First-principles data

Crystal, Space group, Case, Method, Result
BaSbO(BO3), Pnma, holes, r2SCAN with spin–orbit coupling, "S (900 K, doping 1e+18 cm⁻³) 807 μV K⁻¹; S (900 K, doping 1e+19 cm⁻³) 609 μV K⁻¹; S (900 K, doping 1e+20 cm⁻³) 410 μV K⁻¹; S (900 K, doping 1e+21 cm⁻³) 208 μV K⁻¹"
half-Heusler TiRhBi, -, -, r²SCAN, frequency of the highest phonon mode 257 1/cm; highest zone-center longitudinal optical phonon frequency 251 1/cm; centroid of the phonon DOS 161 1/cm; equivalent Debye temperature for the first phonon frequency moment 309 K; widest phononic band gap 40 1/cm; energy of zero-point lattice vibrations 30.0 meV atom⁻¹